- CoPdSi2 (space group P21): DFT (PBEsol) volume 12.2 Å³ per atom
- CoPt2 (space group I4/mmm): DFT (r2SCAN) net moment 0.91 μB per atom